We ran DD-PBE0 on fluorine substituting for oxygen in amorphous indium gallium zinc oxide (In:Ga:Zn = 3:2:1) (at an O site originally bonded to Ga at 1.88 Å, Zn at 1.98 Å, In at 2.36 Å, In at 2.58 Å) (remark: a learned potential made the glass; not checked against measurements; one site in one model) and found that its Fermi level, counted upwards from the conduction band minimum, at which the ion takes two electrons and parts into a neutral O vacancy and a distant ion (charge +1) is 0.53 eV.